When the reaction Si-H* + SiH2I2 → Si-SiH2I* + HI (ligand exchange on a hydrogen-ended surface) on H-saturated Si(100)-(2×1) dimer surface, one H per dimer atom (cell cross-section 1.18 nm² parallel to the surface) is calculated with r2SCAN+rVV10, the d(H–I) at the TS (bond formed) is 2.40 angstrom, the TS distance between the two Si atoms that become bonded is 2.69 angstrom, the d(Si–H) at the TS (bond cleaved) is 1.73 angstrom, the d(Si–I) at the TS (bond cleaved) is 3.42 angstrom and the lower bound on ν‡ (imaginary mode, absolute value) is 218 cm-1.